DFT results

tetragonal (P42/nmc) HfO2 with Sc on 12.5% of the cation sites and compensating vacancies on 3.12% of the O sites, stress-free, one quasi-random Hf28Sc4O62 cell | HSE06 (remark: not checked against measurements; the tetragonal cell is distorted, and is tetragonal only on average) | computed bandgap energy (counting any defect levels) 5.98 eV
P42/nmc HfO₂ containing 6.25 cation% Sc, compensating O vacancies on 1.56% and further uncompensated O vacancies on 1.56% of the O sites, relaxed lattice parameters and positions (zero stress), one Hf₃₀Sc₂O₆₂ SQS, no configurational averaging | HSE06 on r2SCAN+rVV10 geometries (remark: not checked against measurements; the tetragonal cell is distorted, and is tetragonal only on average) | computed bandgap energy (counting any defect levels) 2.23 eV
HfO₂, tetragonal, S.G. P42/nmc, epitaxial constraint: polar phase (001), biaxial strain -1%, orientation chosen by lowest energy for this phase | HSE06 on r2SCAN+rVV10 geometries (remark: not checked against measurements) | computed bandgap energy 6.34 eV
wurtzite-type AlN with lanthanum on 16.7% of the cation sites, filling adjoining basal planes sequentially, Al₄₀La₈N₄₈ supercell, zero stress | LDA (remark: the same calculation in HSE06 missed its lab check) | computed bandgap energy (counting any defect levels) 1.52 eV
wurtzite AlN with Ca on 8.33% of the cation sites and Si on 8.33% of the cation sites, stress-free, one quasi-random Al40Ca4Si4N48 cell, lowest unconstrained path found for polarization reversal in 48 formula units | HSE06 on r2SCAN+rVV10 geometries | computed bandgap energy (at the transition state) 4.19 eV
halite-type Ga₀.₇₅Sc₀.₂₅N with gadolinium replacing 16.7% of the host cations, relaxed lattice parameters and positions (zero stress), one Ga₂₈Sc₁₂Gd₈N₄₈ SQS, no configurational averaging | r2SCAN+rVV10 (remark: the same calculation in HSE06 missed its lab check; 4f levels left out) | computed bandgap energy (counting any defect levels) 1.93 eV
rock salt Al0.75Sc0.25N with Hf on 8.33% of the cation sites and C on 8.33% of the anion sites, stress-free, one quasi-random Al32Sc12Hf4C4N44 cell | r²SCAN (remark: the same calculation in HSE06 missed its lab check) | computed bandgap energy (counting any defect levels) 1.35 eV
polar orthorhombic (Pca21) Hf0.5Zr0.5O2 with Gd on 6.25% of the cation sites and compensating vacancies on 1.56% of the O sites, clamped to the polar phase's (111) plane at -1% biaxial strain, in its own lowest orientation, one quasi-random Hf15Zr15Gd2O63 cell | HSE06 on r2SCAN+rVV10 geometries (remark: not checked against measurements; 4f levels left out) | computed bandgap energy (counting any defect levels) 4.85 eV
monoclinic (P21/c) Hf0.5Zr0.5O2 with Sc on 6.25% of the cation sites and compensating vacancies on 1.56% of the O sites, clamped to the polar phase's (111) plane at +3% biaxial strain, in its own lowest orientation, one quasi-random Hf15Zr15Sc2O63 cell | HSE06 on r2SCAN+rVV10 geometries (remark: not checked against measurements) | computed bandgap energy (counting any defect levels) 5.19 eV
ZrO₂, tetragonal, S.G. P42/nmc, 6.25% of cation sites occupied by Ti, on a (001) polar-phase template at -3% epitaxial strain, in its own energetically favored orientation, one Zr₃₀Ti₂O₆₄ quasirandom configuration | HSE06 on r2SCAN+rVV10 geometries (remark: not checked against measurements) | computed bandgap energy (counting any defect levels) 5.15 eV
wz-GaN:Ca,Ta with 4.17% Ca and 2.08% Ta as percentages of all cation sites, relaxed lattice parameters and positions (zero stress), one Ga₄₅Ca₂TaN₄₈ SQS, no configurational averaging | HSE06 on r2SCAN+rVV10 geometries (remark: this method missed its lab check) | computed bandgap energy (counting any defect levels) 3.09 eV
ZrO₂ + 6.25 at.% Ce (cation basis), orthorhombic Pbca, antipolar, on a (001) polar-phase template at -3% epitaxial strain, in its own energetically favored orientation, one Zr₃₀Ce₂O₆₄ quasirandom configuration | HSE06 on r2SCAN+rVV10 geometries (remark: not checked against measurements) | computed bandgap energy (counting any defect levels) 4.22 eV
polar orthorhombic (Pca21) HfO₂ with Si on 6.25% of the cation sites, (111) film, +1% biaxial strain, one Hf₃₀Si₂O₆₄ SQS | PBEsol (remark: not checked against measurements) | computed bandgap energy (counting any defect levels) 4.32 eV
ZrO₂, polar orthorhombic phase (Pca21), (111) film, ε_biax = 0%, homogeneous ferroelectric switching, oxygen-crossing path, Pbcm intermediate structure | HSE06 on r2SCAN+rVV10 geometries | computed bandgap energy (at the transition state) 5.53 eV
Mg-doped polar orthorhombic Hf₀.₅Zr₀.₅O₂ (Pca2₁) with Mg on 3.12% of cation sites and charge-compensating vacancies on 1.56% of O sites, zero stress, single Zr₁₆Hf₁₅MgO₆₃ SQS, lowest-energy unconstrained switching path found, 32 f.u. reversed | HSE06 on r2SCAN+rVV10 geometries | computed bandgap energy (at the transition state) 5.67 eV
polar orthorhombic (Pca21) Hf₀.₅Zr₀.₅O₂ with Ge on 6.25% of the cation sites, (111) film, -1% biaxial strain, one Hf₁₅Zr₁₅Ge₂O₆₄ SQS | PBEsol (remark: not checked against measurements) | computed bandgap energy (counting any defect levels) 3.74 eV
Ni-doped polar orthorhombic HfO₂ (Pca2₁) with Ni on 3.12% of cation sites and charge-compensating vacancies on 1.56% of O sites, relaxed lattice parameters and positions (zero stress), one Hf₃₁NiO₆₃ SQS, no configurational averaging | LDA (remark: not checked against measurements) | computed bandgap energy (counting any defect levels) 0.91 eV
Sc-doped polar orthorhombic Hf₀.₅Zr₀.₅O₂ (Pca2₁) with Sc on 12.5% of cation sites and charge-compensating vacancies on 3.12% of O sites, (001) film, +2% biaxial strain, one Hf₁₄Zr₁₄Sc₄O₆₂ SQS | r²SCAN (remark: not checked against measurements; the polar phase is strongly distorted) | computed bandgap energy (counting any defect levels) 4.09 eV
Mg-doped m-ZrO₂ (P21/c), 3.12 cat% Mg, with 1.56% compensating O vacancies, on a (001) polar-phase template at 0% epitaxial strain, in its own energetically favored orientation, one Zr₃₁MgO₆₃ quasirandom configuration | r2SCAN+rVV10 (remark: not checked against measurements) | computed bandgap energy (counting any defect levels) 4.04 eV
ZrO₂ (polar orthorhombic, No. 29) doped with Al on 12.5% of cation sites and F on 6.25% of anion sites, zero stress, single Zr₂₈Al₄O₆₀F₄ SQS, lowest-energy unconstrained switching path found, 32 f.u. reversed | HSE06 on r2SCAN+rVV10 geometries (remark: the polar phase is strongly distorted; a more distorted form of the stress-free polar phase is lower) | computed bandgap energy (at the transition state) 5.60 eV
w-Al₀.₇₅Sc₀.₂₅N:Y with Y at 16.7% of cation sites, (0001) layer under equibiaxial strain of 0%, one Al₂₈Sc₁₂Y₈N₄₈ special quasi-random cell, domain-wall-free polarity inversion through the h-BN-like layered structure | HSE06 on r2SCAN+rVV10 geometries | computed bandgap energy (at the transition state) 2.37 eV
tetragonal (P42/nmc) Hf0.5Zr0.5O2 with Ti on 6.25% of the cation sites, clamped to the polar phase's (111) plane at -1% biaxial strain, in its own lowest orientation, one quasi-random Hf15Zr15Ti2O64 cell | r2SCAN+rVV10 (remark: not checked against measurements; the tetragonal cell is distorted, and is tetragonal only on average) | computed bandgap energy (counting any defect levels) 3.85 eV
4-layer MoS₂ nanosheet in an AbA-BcB-CaC-BcB arrangement, stacking sequence read from the bottom up, capital letters denote anions | r2SCAN+rVV10 (remark: not checked against measurements) | computed bandgap energy 1.08 eV
polar orthorhombic (Pca21) HfO2 with Ga on 12.5% of the cation sites and Ta on 12.5% of the cation sites, stress-free, one quasi-random Hf24Ga4Ta4O64 cell, uniform polarization reversal with the polar and spacer layers swapping roles | HSE06 on r2SCAN+rVV10 geometries | computed bandgap energy (at the transition state) 5.49 eV
α-PbO₂-structured TiO₂ with 1 Ba_Ti and 2 Ta_Ti substitutions in 16 formula units, lowest in energy of the arrangements tried, cell shape and volume relaxed, space group C2 | HSE06 on r2SCAN+rVV10 geometries (remark: not checked against measurements; the α-PbO2-type cell is partly reconstructed; the α-PbO2-type cell's phonons weren't tested) | computed bandgap energy 4.00 eV
polar orthorhombic (Pca21) ZrO2 with Gd on 6.25% of the cation sites and compensating vacancies on 1.56% of the O sites, (001) film at +3% biaxial strain, one quasi-random Zr30Gd2O63 cell, lowest unconstrained path found for polarization reversal in 32 formula units | HSE06 on r2SCAN+rVV10 geometries (remark: 4f levels left out) | computed bandgap energy (at the transition state) 5.19 eV
antipolar orthorhombic Pbca Hf₀.₅Zr₀.₅O₂ with an aluminum cation fraction of 6.25% and a compensating oxygen-vacancy concentration of 1.56% of O sites, on a (001) polar-phase template at -2% epitaxial strain, in its own energetically favored orientation, one Hf₁₅Zr₁₅Al₂O₆₃ quasirandom configuration | PBEsol (remark: not checked against measurements) | computed bandgap energy (counting any defect levels) 3.65 eV
cell of 16 MgO formula units in the NaCl structure with 4 Be substituting for Mg, (001)-oriented film epitaxially constrained to the VN lattice, one special quasirandom structure, space group P1 | LDA (remark: not checked against measurements) | computed bandgap energy 5.00 eV
rock salt Al0.75Sc0.25N with Ca on 4.17% of the cation sites and Zr on 4.17% of the cation sites, stress-free, one quasi-random Al32Sc12Zr2Ca2N48 cell | PBEsol (remark: the same calculation in HSE06 missed its lab check) | computed bandgap energy (counting any defect levels) 1.12 eV
antiparallel bilayer SnS₂ with AbC AcB stacking, stacking sequence read from the bottom up, capital letters denote anions | HSE06 on r2SCAN+rVV10 geometries (remark: not checked against measurements) | computed bandgap energy 2.33 eV
Ba-doped, O-deficient tetragonal HfO₂ (P42/nmc) with Ba on 3.12% of cation sites and compensating vacancies on 1.56% of O sites, on a (111) polar-phase template at +1% epitaxial strain, in its own energetically favored orientation, one Hf₃₁BaO₆₃ quasirandom configuration | r²SCAN (remark: not checked against measurements; the tetragonal cell is distorted, and is tetragonal only on average) | computed bandgap energy (counting any defect levels) 4.65 eV
zinc blende AlN doped with 33.3% In on the cation sites, relaxed lattice parameters and positions (zero stress), one Al₃₂In₁₆N₄₈ SQS, no configurational averaging | LDA (remark: the same calculation in HSE06 missed its lab check) | computed bandgap energy (counting any defect levels) 1.98 eV